Simulation summary

amorphous ternary oxide containing gallium and zinc in a mole ratio of 5 to 1, Ga atom (neighbours O at 1.83, 1.83, 1.89 and 1.92 Å; nearest metal Zn at 2.85 Å; 4.58 Å from the defect) at an O vacancy holding one H (charge 0; as H on metal; the missing O was bonded to 3 Ga; nearest metals Ga at 1.3 Å, Ga at 1.7 Å, Ga at 2.8 Å, Ga at 3.3 Å and Ga at 3.5 Å) by DFT-r2SCAN (remark: not checked against measurements; a learned potential made the glass; this method's Ga and In couplings were 30 to 70% too small in two measured radicals; the isotropic part lacks core polarization; this form is never the stable one in HSE06) => a_iso for ⁶⁹Ga 81.6 MHz, smallest-magnitude ⁶⁹Ga A-tensor principal value 77.4 MHz, gallium-69 principal hyperfine parameter A of intermediate magnitude 78.0 MHz, ⁶⁹Ga hyperfine coupling Azz (largest-magnitude principal value) 89.4 MHz
amorphous InGaZnO4 of low density (4.75 g/cm³), Ga atom (neighbours O at 1.83, 1.85 and 1.89 Å; nearest metal Ga at 2.90 Å; 1.66 Å from the defect) with the most spin in its sphere at an O vacancy (charge +1; the missing O was bonded to 2 Ga and 1 Zn; nearest metals Ga at 1.7 Å, Ga at 1.9 Å, Zn at 2.3 Å, Ga at 3.6 Å and In at 3.8 Å) by LAK on r2SCAN geometries (remark: not checked against measurements; a learned potential made the glass; the isotropic part lacks core polarization; this form is never the stable one in HSE06) => a_iso for ⁶⁹Ga 1016 MHz, smallest-magnitude ⁶⁹Ga A-tensor principal value 963 MHz, gallium-69 principal hyperfine parameter A of intermediate magnitude 965 MHz, ⁶⁹Ga hyperfine coupling Azz (largest-magnitude principal value) 1121 MHz